First-principles data

Formula; Space group; Functional; E_f [eV/atom]
WSbO5; P21/c, #14; r2SCAN+rVV10; -1.98
LaPtNbO6; Pc; r²SCAN; -2.44
SnAgCoGe2; P3121, #152; r²SCAN; 0.16
VZr2B2; P4/mbm, #127; r²SCAN; -0.64